- amorphous SiO2 of low density, one NO molecule, at one cell's lowest site, centred 3.28 Å from the nearest atom of the undisturbed glass, closest contact N to O 3.12 Å, at rest: r²SCAN+rVV10 (remark: the glass is a bond-switching model; the search can miss sites where the gas takes an electron or reacts) Bader charge of the molecule -0.01 e, share of the free molecule's spin that stays on it 0.99, bond length in the molecule 1.164 Å, largest displacement of an atom of the glass 0.03 Å, strain energy of the glass 0.00 eV
- amorphous GeO2, one H2O molecule, at one cell's bottleneck, centred 2.43 Å from the nearest atom of the undisturbed glass, closest contact H to O 1.84 Å, at the transition state: r²SCAN+rVV10 (remark: a learned potential made the glass; the gas only turns or shifts at the saddle; a lower path may be missing) Bader charge of the molecule -0.02 e, longest bond length in the molecule 0.972 Å, largest displacement of an atom of the glass 0.35 Å, strain energy of the glass 0.24 eV
- WO3 (amorphous), one N2 molecule, energetically preferred site in one glass model, centered 3.02 Å from the nearest atom of the unperturbed network, closest approach N–W at 2.62 Å, guest at rest: r²SCAN+rVV10 (remark: a learned potential made the glass; its cells are open ones, with large voids) Bader charge of the molecule 0.02 e, bond length in the molecule 1.111 Å, largest displacement of an atom of the glass 0.18 Å, strain energy of the glass 0.09 eV
- amorphous SiOₓ with x = 1.75 (modelled as Si40O70), one HF molecule, at one cell's lowest site, centred 2.74 Å from the nearest atom of the undisturbed glass, closest contact H to O 1.77 Å, at rest: r²SCAN+rVV10 (remark: the glass is a bond-switching model) Bader charge of the molecule -0.04 e, bond length in the molecule 0.950 Å, largest displacement of an atom of the glass 0.11 Å, strain energy of the glass 0.07 eV